Calculated properties

| Crystal | Space group | Method | Result |
|---|---|---|---|
| LaVON | P4/nmm | DFT-r2SCAN | single-crystal elastic constant C11 237 GPa; single-crystal elastic constant C12 115 GPa; single-crystal elastic constant C13 76.9 GPa; single-crystal elastic constant C33 187 GPa; single-crystal elastic constant C44 16.9 GPa; single-crystal elastic constant C66 94.2 GPa |
| YPd2In7 | I4/mmm | DFT-r2SCAN | 450 nm reflectance 63 %; 550 nm reflectance 68 %; 633 nm reflectance 68 %; 650 nm reflectance 68 % |